We ran GGA-PBEsol on Cu1 Mg1 Te2 in #156 and found that its cell volume per atom is 28.5 Å³/atom.